DFT-r2SCAN predicts that the (010) facet of TaPt<sub>3</sub> (space group Pmmn) (terminated by half a plane of Pt over TaPt) has a surface energy of 2.4 J/m2. r2SCAN with HSE06 band edges gives v<sub>Ag</sub> in AgCd<sub>2</sub>AlO<sub>4</sub> (space group I-42m) (remark: further charges may be stable) a unpaired electrons (charge 0) of 1 and a unpaired electrons (charge -1) of 0.00.